DFT results

Calculations on HfZrFeSi$_2$ (C2/m) with r2SCAN yield a DOS at the Fermi level (SOC included) of 0.46 per eV per atom and an E$_{coh}$ (SOC) of 5.89 eV/atom.
With r2SCAN, we obtain for Sc$_2$Pt$_6$Al$_{15}$ (Cmcm) a DOS at the Fermi level (SOC included) of 0.31 per eV per atom and an E$_{coh}$ (SOC) of 4.99 eV/atom.
With r2SCAN, we obtain for WRu$_2$Ir (Cmcm) a DOS at the Fermi level (SOC included) of 0.65 per eV per atom and an E$_{coh}$ (SOC) of 6.79 eV/atom.
With r2SCAN, we obtain for La$_{12}$Ru$_6$Bi (Im-3) a DOS at the Fermi level (SOC included) of 1.02 per eV per atom.
With r2SCAN, we obtain for Co4Rh3Ir2 (C2/m) a DOS at the Fermi level (SOC included) of 0.78 per eV per atom and an E$_{coh}$ (SOC) of 5.21 eV/atom.
Calculations on Co$_2$Pt$_2$GeSi (P4mm) with r2SCAN yield a DOS at the Fermi level (SOC included) of 0.53 per eV per atom.
With r2SCAN, we obtain for Au$_6$In$_2$Si (R-3m) a DOS at the Fermi level (SOC included) of 0.31 per eV per atom.
With r2SCAN, we obtain for Hf$_2$ZrPt$_9$ (P4/mmm) a DOS at the Fermi level (SOC included) of 0.05 per eV per atom and an E$_{coh}$ (SOC) of 6.43 eV/atom.